| compound | system | theory | remark | Si 2p BE (vs. E$_{F}$, calibrated to one measured line) [eV] |
|---|---|---|---|---|
| TiN(001)/amorphous SiO$_{2}$/TiN(001) with an excess of 1.7 O atoms nm⁻² | Si atom (bonded to 2 O at 1.63 to 1.70 Å and 2 N at 1.64 to 1.76 Å; bonded to the added N; 2.1 Å into the amorphous SiO2 from the electrode's outer plane) at N on O's site (1.9 Å into the amorphous SiO2 from the electrode's outer plane) in a stack | PBEsol ΔSCF on r2SCAN geometries | atoms' shifts narrowly missed their lab check; one small model of the interface; the oxide's binding energies are probably too high | 101.95 |